* AuAl (No. 11), +1.5% uniaxial deformation along [001]: HSE06 hybrid DFT density of states within about 0.2 eV of the Fermi level 0.206 states/eV per atom
* Hf₆InBi (No. 200): AM05 density of states within about 0.2 eV of the Fermi level 1.171 states/eV per atom
* TiNi2Si6 (P-3m1), -1% biaxial strain in the (0001) plane: r2SCAN meta-GGA density of states within about 0.2 eV of the Fermi level 0.349 states/eV per atom, energy relative to the unstrained cell 3.021 meV/atom, mean in-plane stress, positive in tension -3.423 GPa
* HfPdNi₂Si₄ (No. 6), +1.2% uniaxial deformation along [001]: DFT-LDA density of states within about 0.2 eV of the Fermi level 0.445 states/eV per atom
* IrPd₂ (No. 139): HSE06 hybrid DFT density of states within about 0.2 eV of the Fermi level 1.101 states/eV per atom, mean Fermi velocity 5.132 10⁵ m/s
* TlInSe (No. 12), +1.5% biaxial strain parallel to (001), zero out-of-plane strain: DFT-LDA density of states within about 0.2 eV of the Fermi level 0.218 states/eV per atom
* Sr₂Au₂Bi (No. 71): GGA-PBEsol density of states within about 0.2 eV of the Fermi level 0.434 states/eV per atom
* Nb3Ag2 (P63/mmc): r2SCAN meta-GGA density of states within about 0.2 eV of the Fermi level 0.803 states/eV per atom
* Ru2NiPtSi2 (P4/mmm): HSE06 hybrid DFT density of states within about 0.2 eV of the Fermi level 0.432 states/eV per atom, shear modulus (Hill average) 98.83 GPa, Young's modulus (Hill average) 260.7 GPa, elastic constant C11 369.9 GPa, elastic constant C12 174.9 GPa, elastic constant C13 171.3 GPa
* PtNO₂F₆ (No. 65), -1.6% uniaxial deformation along [010]: DFT-LDA density of states within about 0.2 eV of the Fermi level 0.726 states/eV per atom, spin polarisation near the Fermi level -56.05 %, largest spin moment on one atom 0.419 μB
* hexagonal yttrium disilicide, +2% uniaxial deformation along [0001]: LDA+SOC density of states within about 0.2 eV of the Fermi level 0.583 states/eV per atom, mean Fermi velocity 6.980 10⁵ m/s
* C15 HfNi2 (Fd-3m): GGA-PBEsol density of states within about 0.2 eV of the Fermi level 0.648 states/eV per atom, shear modulus (Hill average) 93.25 GPa, Young's modulus (Hill average) 241.7 GPa, elastic constant C11 307.3 GPa, elastic constant C12 142.5 GPa, elastic constant C44 101.3 GPa
* fluorite-type CoSi2 (Fm-3m): rSCAN density of states within about 0.2 eV of the Fermi level 0.326 states/eV per atom, mean Fermi velocity 7.845 10⁵ m/s
* TiWCSi (No. 160), under biaxial strain of +2.4% in the (0001) plane: GGA-PBEsol density of states within about 0.2 eV of the Fermi level 0.674 states/eV per atom, mean Fermi velocity 3.698 10⁵ m/s, energy relative to the unstrained cell 9.557 meV/atom, mean in-plane stress, positive in tension 5.141 GPa
* Cu3Au-type PdCu₃, +0.75% uniaxial deformation along [110]: GGA-PBEsol (remark: doubtful: the k-mesh, or the interpolation on it, may be too coarse) density of states within about 0.2 eV of the Fermi level 0.382 states/eV per atom, mean Fermi velocity 6.891 10⁵ m/s
* NbAu2 (P6/mmm), -4.5% biaxial strain in the (11-20) plane: vdW-DF3-opt2 density of states within about 0.2 eV of the Fermi level 0.326 states/eV per atom
* cubic Sc₃In: GW (G₀W₀@PBEsol) density of states within about 0.2 eV of the Fermi level 1.818 states/eV per atom, mean Fermi velocity 2.119 10⁵ m/s
* Ag₂AuSn (No. 156): LAK density of states within about 0.2 eV of the Fermi level 0.305 states/eV per atom
* ZrNiGe₄ (No. 123), under biaxial strain of -1% in the (001) plane: AM05 density of states within about 0.2 eV of the Fermi level 0.433 states/eV per atom
* Pd₂Au₃AgIn₃ (No. 189), pressurized to 2.5 GPa: MVS (remark: doubtful) density of states within about 0.2 eV of the Fermi level 0.288 states/eV per atom
* Co₅AlCu (No. 107): AM05 density of states within about 0.2 eV of the Fermi level 1.112 states/eV per atom, spin polarisation near the Fermi level -62.00 %, largest spin moment on one atom 1.632 μB
* Mg₂CdY₃Cu₃ (No. 38), under biaxial strain of -2.25% in the (001) plane: DFT-LDA density of states within about 0.2 eV of the Fermi level 0.800 states/eV per atom
* ZrTi₂MoZn₂ (No. 65), -1.5% uniaxial deformation along [001]: GGA-PBEsol density of states within about 0.2 eV of the Fermi level 0.855 states/eV per atom, energy relative to the unstrained cell 1.169 meV/atom, uniaxial stress, positive in tension -1.547 GPa
* ScTaC₂ (No. 59), under uniaxial strain of -3% in the [100] direction, other dimensions fixed: GGA-PBEsol density of states within about 0.2 eV of the Fermi level 0.150 states/eV per atom, energy relative to the unstrained cell 17.14 meV/atom, uniaxial stress, positive in tension -16.19 GPa
* TiWAlC (No. 187), under uniaxial strain of +1% in the [11̄00] direction, other dimensions fixed: r2SCAN meta-GGA density of states within about 0.2 eV of the Fermi level 0.546 states/eV per atom, energy relative to the unstrained cell 1.338 meV/atom, uniaxial stress, positive in tension 3.342 GPa
* LaAuAl (No. 12): HSE06 hybrid DFT density of states within about 0.2 eV of the Fermi level 0.474 states/eV per atom
* NbPd₂ (No. 71), pressurized to 3 GPa: HSE06 hybrid DFT density of states within about 0.2 eV of the Fermi level 0.477 states/eV per atom, mean Fermi velocity 6.870 10⁵ m/s
* VBAsO (No. 129): PBEsol+SOC density of states within about 0.2 eV of the Fermi level 0.446 states/eV per atom, largest spin moment on one atom 2.293 μB, largest orbital moment on one atom, in size 0.041 μB
* Co₃Ga₂In₂ (No. 166), under biaxial strain of +1.5% in the (101̄0) plane: N12 density of states within about 0.2 eV of the Fermi level 0.879 states/eV per atom
* MgCoIr₂B (No. 123): GGA-PBEsol density of states within about 0.2 eV of the Fermi level 0.698 states/eV per atom
* Mn₇Ru (No. 139): GGA-PBEsol density of states within about 0.2 eV of the Fermi level 1.291 states/eV per atom, spin polarisation near the Fermi level -2.10 %, largest spin moment on one atom 2.002 μB
* Ti₇Te (No. 225): LDA (VWN) density of states within about 0.2 eV of the Fermi level 1.419 states/eV per atom